At the r2SCAN on HSE06 geometries level, a vacancy of In next to a vacancy of O in bixbyite In2O3 (Ia-3) (charge 0, spin 1/2, on the In site with 6 O at a mean 2.19 Å, about C1 symmetry, nucleus: In with 6 O at 2.13 to 2.24 Å, 4.74 Å from the atom with the most spin) (remark: this charge is never the stable one; the isotropic part lacks core polarization) shows an isotropic part of the ¹¹⁵In hyperfine interaction of -40.3 MHz and an axial hyperfine parameter b for indium-115 (with A∥ = a + 2b) of 2.24 MHz.